## KScS2 (space group P63/mmc)
DFT-LDA results
m_h* (harmonic average over directions): 0.529 m₀
Hill shear modulus: 36.45 GPa
modulus of elasticity (Hill average): 90.53 GPa
elastic stiffness constant C11: 107.3 GPa
elastic stiffness constant C12: 36.32 GPa

## Cd2HgS2Te (space group Imm2)
HLE16 results
remark: doubtful
m_h* (harmonic average over directions): 0.750 m₀